Calculated properties

Within r2SCAN+rVV10, a bilayer of GaSe-type GaInTe2 (Te-In-Ga-Te from the bottom) on GaSe-type GaInTe2 (Te-Ga-In-Te from the bottom) sliding from AbbA BccB to AbbA CaaC stacking (sites lettered from the bottom, anions in capitals) (remark: not checked against measurements) is found to have an area-normalised energy barrier to interlayer sliding of 1.229 meV Å⁻², a 2D elastic tensor component C11 of one layer of 56.8 N/m and a 2D elastic tensor component C12 of one layer of 14.6 N/m.
Within r²SCAN, indium-site palladium in zincblende InP (net spin 2 μB at charge -1 and 1 μB at charge -2) (remark: the spin is unsure; one charge would lose its carrier to a band; such values missed their lab check) is found to have an emission FWHM at 0 K for hole capture in charge state -2 of 0.12 eV.
An O atom (bonded to 2 In and 1 Ga; 2.68 Å from the defect) at an O vacancy (charge +2; the missing O was bonded to 2 In and 2 Zn; nearest metals In at 2.3 Å, In at 2.6 Å, Zn at 2.7 Å, Zn at 3.0 Å and Zn at 3.1 Å) in a-In–Ga–Zn–O with cation ratio In:Ga:Zn = 2:1:3 was studied in r²SCAN (remark: not checked against measurements; a learned potential made the glass; without the cell's charged background, about 0.2 eV higher per unit of positive charge; with the core hole its sign may differ), where its O 1s XPS binding energy shift (initial-state approximation) referenced to the mean of all O sites in the defect-free film equals 0.16 eV and its initial-state contribution to the O 1s binding energy shift, referenced to the same atom with no defect present equals 0.36 eV.
Within rev-vdW-DF2, the reaction Al(CH3CH(CH2)CH3)(dmap)* → Al(CH3CH(CH2)CH3)* + dmap* on Al-terminated NiAl(100) (dmap: 1-dimethylamino-2-propoxide) (remark: this method missed its lab check; DFT didn't follow the whole path) is found to have an activation barrier relative to the adsorbed reactant of 0.77 eV.
Within RPBE, diffusion of the Si self-interstitial along the coincidence interface of B20 CoSi(001) with TiN(001) (matched at 4:9 surface cells, rotated by 0°, TiN strained by -2.4% and -2.4%) (remark: the same calculation in r2SCAN missed its lab check; an idealized interface; not relaxed in its magnetic state; the defect's lowest form includes an antisite, and might come apart; the interface was relaxed in a higher electronic state) is found to have a lowest activation energy for migration along the boundary minus that in the bulk of 0.90 eV and a migration barrier in the easiest direction minus the bulk's, plus the segregation energy of -3.34 eV.
Within HSE, Cl on C's site next to P on Si's site in 4H-SiC (P63mc) (in its lowest form at each charge) (remark: not checked against measurements) is found to have a minimum principal component of the elastic dipole tensor, charge state +1, Fermi level at the valence band maximum (positive for expansion) of 13.5 eV, a P2 (principal elastic dipole components ordered P1 ≤ P2 ≤ P3, positive = expansive), q = +1, EF = E_VBM of 16.3 eV and a highest principal component of the elastic dipole tensor, P_max (charge state +1, Fermi level at the valence band maximum, positive for expansion of the host) of 19.3 eV.
The band of the skeletal bend at N bonded to two C and Hf (mixed with the Hf-N stretch of N bonded to two C and Hf; rock of CH3 bonded to N; one mode per cell) at the reacting site after the step O-H* + HfCp(NMe2)3 → O-Hf(NMe2)3* + CpH on alpha-cristobalite SiO2 (101) surface carrying 4.9 × 10¹⁴ single silanols/cm² (1.6 nm² cell) was studied in r2SCAN+rVV10 (remark: such values missed their lab check in r2SCAN+rVV10; the product may have lower forms), where its harmonic frequency equals 520 cm^-1 and its harmonic wavenumber with deuterium substituted for hydrogen equals 449 cm^-1.
Within GGA-PBEsol, randomly placed Pd atoms on W sites in W (Im-3m) (3.0 per 100 lattice sites) is found to have an electronic density of states at the Fermi energy, N(EF) of 0.51 states/(eV atom).
Within r²SCAN, an H atom (neighbours Ga at 1.55 Å (which has 3 O), Ga at 1.92 Å (4 O); nearest O at 2.23 and 2.52 Å) at interstitial H (charge -1; as H on metal; nearest metals Ga at 1.6 Å, Ga at 1.9 Å, Zn at 3.1 Å, In at 3.1 Å and Ga at 3.4 Å) in a-In–Ga–Zn–O with cation ratio In:Ga:Zn = 2:1:2 (remark: such values missed their lab check, which had only other elements; a learned potential made the glass; usually not the lowest form at this charge; includes a lasting rearrangement of the glass) is found to have a ²H quadrupole coupling constant C_Q of 0.083 MHz and a quadrupolar asymmetry parameter ηQ of 0.25.
The etch step F(g) → F (on its neighbour Ge), with the surface's Ge-Ge parted (the first reaction of F• near the Ge-Ge chain bond of (*Ge)(*GeF)2GeF) on Ge(110) with every top Ge atom bearing a single F (1.36 nm² cell) was studied in r2SCAN+rVV10, where its length of the newly formed Ge-F bond in the product equals 1.71 Å.
An O vacancy with added 2 F (charge 0; 0.8 Å into the amorphous HfO2 from the interface; nearest its centre are F at 0.9 Å, F at 1.3 Å and Hf at 1.8 Å) in a stack of amorphous HfO2 on an amorphous SiO2 substrate was studied in PBEsol on HSE06 geometries (remark: atoms' shifts narrowly missed their lab check; one small model of the interface; includes a wider rearrangement of the stack), where its initial-state O 1s binding energy shift due to the defect, for a single atom 4.3 Å from the defect centre equals 0.30 eV.
Within optB88-vdW on rev-vdW-DF2 geometries, an ordered monolayer of the phosphonic acid C6H7O3P (R-PO(OH)2 → RPO3H* + ½ H2, R = phenyl) on bare θ-TaN(0001), ending in Ta (3.36 molecules per nm², 1 per cell) (remark: this kind of calculation missed its lab check; such changes were mostly too negative; noisy by about 0.05 eV; a packing that reacted further is lower, so the layer may not last) is found to have a ΔΦ of -3.12 eV.